DFT results

Compound & Space group & Theory & Remark & Energy of mixing from AlAs and BAs in the F-43m structure [meV/atom] \\
\hline
tetragonal AlBAs$_{2}$ & #115 & WC & doubtful: it includes the strain energy of another functional's geometry & 218.7 \\